Simulation summary

AlB2-type scandium diboride (space group P6/mmm) by PET-MAD-S 1.6 (machine-learned potential) => formation energy -0.93 eV per atom [measured: formation enthalpy = -307 kJ/mol (AlB2 type, solution calorimetry)]
MoNb$_{2}$N$_{3}$ (space group P$\bar{6}$m2) by GGA-PBEsol => formation energy -1.04 eV per atom
ordered MgS$_{0.5}$Se$_{0.5}$ (space group P3m1) by GGA-PBEsol => formation energy -1.31 eV per atom
Al$_{3}$N$_{2}$As (space group P3m1) by GGA-PBEsol => formation energy -0.75 eV per atom
NbZr3N4 (space group P-6m2) by PET-OMAD-S (machine-learned potential) => formation energy -1.79 eV per atom
TaMoN2 (space group Pmm2) by r²SCAN => formation energy -0.88 eV per atom
AlB2-type titanium diboride (space group P6/mmm) by GGA-PBE => formation energy -1.06 eV per atom [measured: formation enthalpy = -72 kcal/mol (298 K)]
ordered K$_{0.5}$Na$_{1.5}$O (space group Pn$\bar{3}$m) by GGA-PBEsol => formation energy -1.13 eV per atom
ordered Cd$_{0.5}$Hg$_{0.5}$Se (space group P3m1) by PET-OMat-S (machine-learned potential) => formation energy -0.41 eV per atom
TiWRuC (space group P-6m2) by PET-OMAD-S (machine-learned potential) => formation energy -0.38 eV per atom
La$_{3}$Sr (space group Pm$\bar{3}$m) by GGA-PBEsol => formation energy 0.14 eV per atom
wurtzite BeO (space group P63mc) by GGA-PBEsol => formation energy -2.85 eV per atom [measured: formation enthalpy = -610.9 kJ/mol (hexagonal, 293 K)]
WRuN (space group P4/nmm) by TPSS (remark: doubtful: it includes the strain energy of another functional's geometry) => formation energy -0.02 eV per atom
zinc-blende CdTe (space group F-43m) by GGA-PBE => formation energy -0.46 eV per atom [measured: formation enthalpy = -93 kJ/mol]
PtIr (space group P$\bar{6}$m2) by r²SCAN => formation energy 0.20 eV per atom
Zn$_{2}$BeS$_{2}$Se (space group P3m1) by PET-OMat-S (machine-learned potential) => formation energy -0.79 eV per atom